Calculated properties

GeSi7 (space group Cm), (001) biaxial strain, ε = -2.4% / GGA-PBEsol (remark: without LO-TO splitting) / top zone-centre optical mode: 522 1/cm
CdCsP (space group P63/mmc) / GAM (remark: without LO-TO splitting) / top zone-centre optical mode: 221 1/cm
NiAs-type NbS (space group P63/mmc), -1.5% biaxial strain in the (10-10) plane / GGA-PBEsol (remark: without LO-TO splitting) / top zone-centre optical mode: 410 1/cm
CoIn4 (space group I4/m), at the lattice parameters of Mg4Co / GGA-PBEsol (remark: without LO-TO splitting) / top zone-centre optical mode: 205 1/cm
InCoSc2 (space group P4/mmm), (100) biaxial strain, ε = -1% / HISS (remark: without LO-TO splitting) / top zone-centre optical mode: 276 1/cm
V2TiSi6 (space group C222) / PET-MAD-S 1.6 (machine-learned potential) (remark: without LO-TO splitting) / top zone-centre optical mode: 421 1/cm
Sr2Se3 (space group I41md), at the lattice parameters of Ba2Se3 / SOGGA (remark: without LO-TO splitting) / top zone-centre optical mode: 249 1/cm
Ta2V5 (space group I4/mmm), on the lattice of Ta2Nb5 / HSE (remark: without LO-TO splitting) / top zone-centre optical mode: 186 1/cm
HgMn3Se2Te2 (space group P3m1) / GGA-PBEsol (remark: not the ground state; without LO-TO splitting) / top zone-centre optical mode: 220 1/cm
Hg3SSe2 (space group P3m1) / r²SCAN (remark: without LO-TO splitting) / top zone-centre optical mode: 264 1/cm
rhombohedral Ni3C / SevenNet-l3i5 (machine-learned potential) (remark: without LO-TO splitting) / top zone-centre optical mode: 683 1/cm
Al2Si (space group P-3m1) / rVV10 (remark: without LO-TO splitting) / top zone-centre optical mode: 294 1/cm
SnCSi (space group P-3m1) / GGA-PBEsol (remark: without LO-TO splitting) / top zone-centre optical mode: 737 1/cm
Cd3Zn5S5Se3 (space group P3m1), on the lattice of Mg3Zn5S5Se3 / GGA-PBEsol (remark: without LO-TO splitting) / top zone-centre optical mode: 349 1/cm
Zn2AuMg (space group P4/mmm) / GGA-PBEsol (remark: without LO-TO splitting) / top zone-centre optical mode: 267 1/cm
Mo3B4 (space group Immm) / HSE12s (remark: without LO-TO splitting) / top zone-centre optical mode: 804 1/cm
PtRb2Se2 (space group Immm), (100) biaxial strain, ε = +1.2% / B3LYP (remark: without LO-TO splitting) / top zone-centre optical mode: 203 1/cm
CdZnHgSe3 (space group Cc), -1% axial strain in the [010] direction / GGA-PBEsol (remark: without LO-TO splitting) / top zone-centre optical mode: 212 1/cm
PbSn3Co2 (space group Fmm2), under an applied pressure of 6 GPa / PET-OMat-S (machine-learned potential) (remark: without LO-TO splitting) / top zone-centre optical mode: 230 1/cm
PtV3Hf2 (space group R-3m), under uniaxial strain of +1.5% in the [0001] direction, other dimensions fixed / HSE (remark: without LO-TO splitting) / top zone-centre optical mode: 305 1/cm
NiAlP (space group P-6m2) / SevenNet-0 (machine-learned potential) (remark: without LO-TO splitting) / top zone-centre optical mode: 374 1/cm
PtBa (space group R-3m) / r²SCAN (remark: without LO-TO splitting) / top zone-centre optical mode: 141 1/cm
Al2NP (space group Pmc21), -2% biaxial strain in the (010) plane / GGA-PBEsol (remark: without LO-TO splitting) / top zone-centre optical mode: 687 1/cm
La4Sc (space group I4/m) / GGA-PBEsol (remark: without LO-TO splitting) / top zone-centre optical mode: 141 1/cm